Calculated properties

Crystal; Symmetry; System; Functional; Remark; Result
MnPtCu2; I4/mmm; uniaxial [110] strain of +4.5%, laterally clamped; DFT (PBEsol); -; "density of states within about 0.2 eV of the Fermi energy 0.414 states/eV per atom; average vF 5.839 10⁵ m/s; DOS spin polarization near EF -13.85 %; largest atomic spin magnetic moment 3.745 μ_B; strain energy Es 20.57 meV/atom; stress along the uniaxial loading direction (positive for tension) 10.60 GPa"
AuAg3; I4/mmm; -; DFT (r2SCAN); -; "density of states within about 0.2 eV of the Fermi energy 0.261 states/eV per atom; average vF 13.29 10⁵ m/s; orientationally averaged unscreened plasma frequency 8.414 eV; free-carrier plasma energy in the ab plane 8.319 eV; intraband plasma energy for polarisation parallel to the c axis 8.601 eV; orientationally averaged ρλ figure of merit 9.637 10⁻¹⁶ Ω m²"
Ba2Rh; P-3m1; keeping the Ba2Au lattice; DFT (r2SCAN); -; "density of states within about 0.2 eV of the Fermi energy 0.757 states/eV per atom; average vF 3.898 10⁵ m/s; orientationally averaged unscreened plasma frequency 2.618 eV; free-carrier plasma energy in the ab plane 2.568 eV; intraband plasma energy for polarisation parallel to the c axis 2.715 eV; orientationally averaged ρλ figure of merit 29.74 10⁻¹⁶ Ω m²"
VMoGe4; C2/m; -; DFT (r2SCAN); -; density of states within about 0.2 eV of the Fermi energy 0.381 states/eV per atom
TaRuCu2; I4/mmm; -; DFT (r2SCAN); -; "density of states within about 0.2 eV of the Fermi energy 0.389 states/eV per atom; average vF 4.453 10⁵ m/s; orientationally averaged unscreened plasma frequency 4.754 eV; free-carrier plasma energy in the ab plane 5.185 eV; intraband plasma energy for polarisation parallel to the c axis 3.745 eV; orientationally averaged ρλ figure of merit 13.06 10⁻¹⁶ Ω m²"
Y3Fe2Cd; P4/mmm; keeping the Y3Fe2Zn lattice; TASK; -; "density of states within about 0.2 eV of the Fermi energy 1.139 states/eV per atom; DOS spin polarization near EF -47.67 %; largest atomic spin magnetic moment 2.689 μ_B"
CrNi2Pd; P4/mmm; -; DFT (PBEsol); -; "density of states within about 0.2 eV of the Fermi energy 1.174 states/eV per atom; average vF 2.245 10⁵ m/s; DOS spin polarization near EF 76.00 %; arithmetic mean of the Voigt and Reuss shear moduli 105.2 GPa; VRH-averaged elastic modulus E 270.6 GPa; C11 302.2 GPa"
Nb4TiCN4; P-6m2; -; HSE12s+SOC; -; density of states within about 0.2 eV of the Fermi energy 0.363 states/eV per atom
Zr2TaB6; P6/mmm; -; DFT (r2SCAN); -; density of states within about 0.2 eV of the Fermi energy 0.191 states/eV per atom
LaAuSn; P63mc; -1% biaxial strain in the (0001) plane; OFR2; doubtful: the average over energy may be far from the value at the Fermi level itself, and can even change the other way; density of states within about 0.2 eV of the Fermi energy 0.243 states/eV per atom
GeSn6C; P3m1; +2.4% biaxial strain in the (0001) plane; AM05; -; density of states within about 0.2 eV of the Fermi energy 0.326 states/eV per atom
CaIr2SiGe; I4mm; +2% (100) biaxial strain; MS1; -; "density of states within about 0.2 eV of the Fermi energy 0.265 states/eV per atom; strain energy Es 10.62 meV/atom; avg. in-plane stress (+ = tension) 4.824 GPa"
TaB; Cmcm; -0.75% uniaxial strain along [001]; optB88-vdW; -; "density of states within about 0.2 eV of the Fermi energy 0.221 states/eV per atom; average vF 6.332 10⁵ m/s; strain energy Es 0.916 meV/atom; stress along the uniaxial loading direction (positive for tension) -3.386 GPa"
ZrTiNSe; P-6m2; -; DFT (PBEsol); -; "density of states within about 0.2 eV of the Fermi energy 0.422 states/eV per atom; arithmetic mean of the Voigt and Reuss shear moduli 106.0 GPa; VRH-averaged elastic modulus E 264.1 GPa; C11 289.4 GPa; C12 89.53 GPa; C13 123.0 GPa"
Hf3ZrCN3; Pm-3m; +0.8% biaxial strain in the (110) plane; DFT (r2SCAN); -; "density of states within about 0.2 eV of the Fermi energy 0.272 states/eV per atom; strain energy Es 2.712 meV/atom; avg. in-plane stress (+ = tension) 4.458 GPa"
perovskite Ti3AlC; -; under biaxial strain of +2.4% in the (001) plane, other dimensions fixed; HSE03; -; "density of states within about 0.2 eV of the Fermi energy 0.531 states/eV per atom; strain energy Es 20.77 meV/atom; avg. in-plane stress (+ = tension) 9.028 GPa"
BaMgGaSn2; I-4m2; -; DFT (LDA); -; density of states within about 0.2 eV of the Fermi energy 0.447 states/eV per atom
FePb; P6/mmm; -; DFT (LDA); -; "density of states within about 0.2 eV of the Fermi energy 1.032 states/eV per atom; DOS spin polarization near EF -21.39 %; largest atomic spin magnetic moment 1.828 μ_B"
In5N4P; R3m; under 5 GPa; DFT (LDA); -; density of states within about 0.2 eV of the Fermi energy 0.063 states/eV per atom
AuAg2Zn; I4/mmm; keeping the AuCu2Zn lattice; DFT (r2SCAN); -; "density of states within about 0.2 eV of the Fermi energy 0.234 states/eV per atom; average vF 14.01 10⁵ m/s; orientationally averaged unscreened plasma frequency 9.548 eV; free-carrier plasma energy in the ab plane 9.408 eV; intraband plasma energy for polarisation parallel to the c axis 9.822 eV; orientationally averaged ρλ figure of merit 7.710 10⁻¹⁶ Ω m²"
V5Ni; P2/m; +0.5% biaxial strain in the (001) plane; optB86b-vdW; -; density of states within about 0.2 eV of the Fermi energy 1.261 states/eV per atom
YNi4In; F-43m; -; PBEsol+SOC; -; density of states within about 0.2 eV of the Fermi energy 0.691 states/eV per atom
YRhPdIn; F-43m; -; DFT (LDA); -; "density of states within about 0.2 eV of the Fermi energy 0.663 states/eV per atom; average vF 4.836 10⁵ m/s"
InCu; P6_3/mmc; -; AM05; -; "density of states within about 0.2 eV of the Fermi energy 0.438 states/eV per atom; average vF 10.41 10⁵ m/s"
Ti2InN; R-3m; -; DFT (PBEsol); -; "density of states within about 0.2 eV of the Fermi energy 0.686 states/eV per atom; average vF 2.446 10⁵ m/s; orientationally averaged unscreened plasma frequency 3.345 eV; free-carrier plasma energy in the ab plane 3.277 eV; intraband plasma energy for polarisation parallel to the c axis 3.479 eV; ρλ product along [001] 15.03 10⁻¹⁶ Ω m²"
TiNb4; R-3m; -; DFT (LDA); -; density of states within about 0.2 eV of the Fermi energy 1.570 states/eV per atom
YPdCd4; F-43m; -; DFT (LDA); -; density of states within about 0.2 eV of the Fermi energy 0.658 states/eV per atom
ZrNb2Al; P4/mmm; -; DFT (r2SCAN); -; "density of states within about 0.2 eV of the Fermi energy 0.962 states/eV per atom; orientationally averaged unscreened plasma frequency 4.610 eV; free-carrier plasma energy in the ab plane 4.516 eV; intraband plasma energy for polarisation parallel to the c axis 4.791 eV; orientationally averaged ρλ figure of merit 9.301 10⁻¹⁶ Ω m²; (ρλ)_ab 9.844 10⁻¹⁶ Ω m²"
MnOsAl; P4/nmm; -; LDA (VWN); -; density of states within about 0.2 eV of the Fermi energy 0.913 states/eV per atom
MgYScPd2; I-4m2; -; DFT (r2SCAN); -; density of states within about 0.2 eV of the Fermi energy 0.780 states/eV per atom
YIrAl2; Cmcm; -; optB86b-vdW; -; density of states within about 0.2 eV of the Fermi energy 0.640 states/eV per atom
HfZrCSe; R3m; -; hybrid DFT (HSE06); -; density of states within about 0.2 eV of the Fermi energy 0.083 states/eV per atom